MoMg2O5 (space group P-1, triclinic) was studied in r2SCAN+U, where its ΔEf equals -2.51 eV per atom.
Sn3CrP4 (space group R-3m, rhombohedral) was studied in r2SCAN+rVV10, where its ΔEf equals -0.07 eV per atom.
hexagonal perovskite Ta4Ba5O15 was studied in r2SCAN, where its ΔEf equals -3.31 eV per atom.
Within r2SCAN+rVV10, BaB2O4 (space group R-3c) is found to have a ΔEf of -2.92 eV per atom.
Mg2CdFeSb8O24 (space group Pmmm) was studied in r2SCAN+U, where its ΔEf equals -1.84 eV per atom.
VPbCsSe4 (space group P2_13, cubic) (NM calculation) was studied in r2SCAN+rVV10, where its ΔEf equals -0.91 eV per atom.
Within r2SCAN, V3S (space group P42/nbc) is found to have a ΔEf of -0.63 eV per atom.
Sc3AlCrN5 (space group R3m) was studied in r2SCAN, where its ΔEf equals -1.73 eV per atom.